Simulation summary

The etch step (*O)3SiF + HF(g) + H2O(g) → (*O)2SiF2 + *OH + H2O(g) (HF breaking the Si-O back bond, with H2O as the proton's relay) on SiO2 (amorphous, F coverage 4.1 nm⁻²) (central Si with r(Si–F) = 1.56 Å and r(Si–O) = 1.61, 1.62, 1.64 Å before reaction, scissile bond 1.64 Å, A_cell = 1.45 nm²) was studied in transition-state theory on r²SCAN+rVV10 (remark: this method missed its lab check on barriers; one patch of a glass that a learned potential made; one site of one small amorphous model; the surface is metastable, as it has a lower form), where its log base 10 of the per-second reaction rate constant of the adsorbed species at 25 °C equals -3.4, its log base 10 of the per-second reaction rate constant of the adsorbed species at 250 °C equals 2.9 and its log base 10 of the per-second reaction rate constant of the adsorbed species at 600 °C equals 6.2.